{"formula": "an O vacancy with added F near the interface of Al2O3 on In-terminated InAs(001)", "case": "0.4 Å into the amorphous Al2O3 from interface 1, the upper cation-terminated (001) face of InAs against Al2O3", "xc": "r²SCAN", "remark": "one site in one model; includes a wider rearrangement of the stack; a lower structure may be missing; not checked against measurements", "binding energy of F referenced to interstitial F (3.4 Å into the amorphous Al2O3), Fermi energy at the VBM of InAs, positive = bound [eV]": 1.99, "F passivation (binding) energy vs. interstitial F at 3.4 Å depth in amorphous Al2O3, EF − EV = Eg/2 in InAs, positive if bound [eV]": 1.99, "Eb,F (positive if bound) w.r.t. interstitial F 3.4 Å into amorphous Al2O3 at EF = EC(InAs) [eV]": 1.99}